C₈H₆S₂ (P2₁/c) | rVV10 | formation energy from the elements 0.0 eV per atom
LiNaO₄W (I4̄) | RPA@r2SCAN | formation energy from the elements -2.2 eV per atom